{"formula": "baddeleyite-type hafnium dioxide", "case": "N_O–N_O center, charge -1, spin 1/2, on the O site with 4 Hf at a mean 2.20 Å and the O site with 4 Hf at a mean 2.20 Å, about Ci symmetry, nucleus: O with 3 Hf at 2.04 to 2.15 Å, 2.97 Å from the atom with the most spin, mean of 2 alike", "xc": "r²SCAN on HSE06 geometries", "remark": "this charge is never the stable one; in a test radical the isotropic part was over 25% off the all-electron value", "¹⁷O isotropic hyperfine coupling constant [MHz]": -3.18, "¹⁷O anisotropic hfi parameter (A∥ − a)/2 [MHz]": -2.43}
{"formula": "α-quartz SiO2", "sg": "P3221", "case": "As on Si's site next to As on Si's site, charge +1, spin 1/2, about C1 symmetry, nucleus: O with 1 Si at 1.64 Å and 1 As at 1.72 Å, 1.72 Å from the atom with the most spin", "xc": "r²SCAN on HSE06 geometries", "remark": "this charge is never the stable one; in a test radical the isotropic part was over 25% off the all-electron value", "¹⁷O isotropic hyperfine coupling constant [MHz]": -83.3, "¹⁷O anisotropic hfi parameter (A∥ − a)/2 [MHz]": -8.39}